First-principles data

| compound | symmetry | theory | energy offset between the first and second valence bands [eV] |
|---|---|---|---|
| NdLa2K3Te6 | C2/m | r2SCAN+rVV10 | 0.00 |
| HgBaS2 | Pmc21 | r2SCAN+rVV10 | 0.00 |
| ZnBeSe2 | Pna21 | r2SCAN meta-GGA | 0.00 |
| Sn3Sr2BaO9 | C2 | r2SCAN meta-GGA | 0.01 |
| barium monotelluride | P63/mmc | r2SCAN+rVV10 | 0.55 |
| MgCa3Te4 | P4/mmm | r2SCAN+rVV10 | 0.00 |
| CsTbZnTeSe2 | Cmcm | r2SCAN+rVV10 | 0.08 |
| GaZnCuSe3 | Cm | r2SCAN meta-GGA | 0.26 |
| Ba3SnTa2O9 | P-3m1 | r2SCAN meta-GGA | 2.31 |
| La2CoScO6 | Fm-3m | r2SCAN+U | 0.00 |
| ZnCa2SrF8 | P2/m | r2SCAN meta-GGA | 0.06 |
| C8H4F4N2O | P-1 | r2SCAN+rVV10 | 0.00 |